First-principles data

Calculations on Tl3WO7 in Cmcm with r2SCAN yield a unscreened plasma energy of free electrons of 1.70 eV, a least unscreened plasma energy over polarisations of 0.55 eV, a lowest plasmon of 5.75 eV, an interband onset of 0.81 eV, a sunlight absorbed by an opaque piece of 75 % and a daylight through a 10 nm film of 74 %.